Calculated properties

When the Mn–N complex (Mn_Ga–Nᵢ) in wurtzite gallium mononitride (space group P6₃mc) (charge -1, spin 2, about Cs symmetry, nucleus: Mn with 5 N at 1.92 to 2.12 Å, part of the defect and with the most spin) is calculated with DD-PBE0 on HSE06 geometries (remark: not checked against measurements), the nuclear quadrupole coupling constant of ⁵⁵Mn is 28.8 MHz.